crystal, space group, theory, remark, net spin moment [μ_B/atom]
InSbTe3, No. 160, rev-vdW-DF2, -, 0.00
Li2PbSiS4, No. 121, r2SCAN, -, 0.00
GeSe2, Fdd2, r2SCAN, -, 0.00
alpha-gadolinium molybdate, -, r2SCAN, the magnetic order is undecided, 0.82
Ca2CuBe2P3, No. 194, r2SCANh, -, 0.00
TmNiSi2, No. 63, r2SCAN, 4f moments left out, 0.00
LiNd2OsO6, P21/c, r2SCAN, 4f moments left out, 0.00
NaCrO(AsO4), C2/c, r2SCAN+U, the magnetic order is undecided, 0.25
Ca3Ag3SiP2, No. 189, r2SCAN, -, 0.00
Ti4N5, No. 87, r2SCAN+rVV10, -, 0.00
Ti2CN, No. 74, PBEsol, -, 0.00
Nb2Te4O13, No. 7, r2SCAN, -, 0.00
O3-sodium chromite, -, r2SCAN+U, -, 0.00
Fe3Pt4Ga, No. 123, r2SCAN, -, 1.36
KLaTa2O7, No. 38, HSE06, -, 0.00
Sc6Co5, No. 71, r2SCAN, -, 0.00
hafnium pentatelluride, No. 63, r2SCAN, -, 0.00
CaYO2(O2), Cm, r2SCAN, -, 0.00
MgIn2Se2S2, No. 166, r2SCAN+rVV10, -, 0.00
Ho2MgTiO6, P21/c, r2SCAN, 4f moments left out, 0.00
In4Sb2S9, P-3c1, r2SCAN+rVV10, -, 0.00
SrTa2Ir2, I4/mmm, r2SCAN, -, 0.00
Ca4ZnSe5, R3m, HSEsol, -, 0.00
brownmillerite Sr2In2O5, Ima2, HSEsol, -, 0.00